Simulation summary

When nickeline (NiAs) (space group P6$_3$/mmc) (pressurized to 10 GPa) is calculated with LDA, the density of states within about 0.2 eV of the Fermi level is 0.500 states/eV per atom and the mean Fermi velocity is 6.106 10⁵ m/s.
We ran PBE on ordered PbS$_{0.75}$Se$_{0.25}$ (space group Cmmm) (+3% (001) biaxial strain, out-of-plane dimension fixed) and found that its lowest optical phonon at the zone centre (negative if imaginary) is -72.34 cm⁻¹.
When a 2D slab of ordered Hf$_{0.5}$Ti$_{0.5}$SeTe is calculated with LDA, the calculated band gap is 0.0 eV.
We ran revPBE on tausonite (SrTiO$_3$) and found that its calculated band gap is 1.9 eV. Experiment gives it a band gap of 3.2 eV (bulk).
When LuNbO4 (space group P-4m2) is calculated with mBJ (remark: doubtful), the mean electron mass is 0.89 electron masses.
We ran r2SCAN on NiAs-type FeO and found that its net moment is 0.0 μB per atom.
We ran r2SCAN on ordered HgS$_{0.5}$Se$_{0.5}$ (space group R3m) and found that its elastic constant C44 is 11.52 GPa, its Poisson's ratio (Hill average) is 0.383, its longitudinal speed of sound in a polycrystal is 3.064 km/s, its transverse speed of sound in a polycrystal is 1.335 km/s and its elastic Debye temperature is 147.8 K.
When B5N2Sb2As (space group C2) is calculated with PBEsol, the mean distance from the B site to its first shell of neighbours is 1.670 Å.